Computed values

r2SCAN+rVV10 predicts that an As atom (in a molecule with no bond to the surface; bonded to 3 C) of intact adsorbed AsEt3 on SiO$_{2}$(101) (α-cristobalite, single SiOH: 4.9 nm⁻²) (coverage 0.61 per nm²) has a bond length As-C of 1.97 Å and a height above the adsorbate-free surface's top heavy atom of 2.2 Å.